First-principles data

Formula & Space group & Case & Method & Remark & Change in the rigid work of separation per Mn atom (from the pure crystal's) [eV] & Peak traction (in rigid separation, estimated at r2SCAN's peak opening) [GPa] & Relative change in the peak traction (from the pure crystal's, estimated at r2SCAN's peak opening) [%] \\
\hline
Al & Fm-3m & cleavage through a sheet of Mn on Al sites in the (111) plane, 3.63 Mn per nm² or 1 per 4 primitive cells of the plane, neutral cell, cut between atomic planes 2.30 Å apart & PBEsol on rescaled r2SCAN geometries & not checked against measurements & 0.41 & 14.2 & 16.8 \\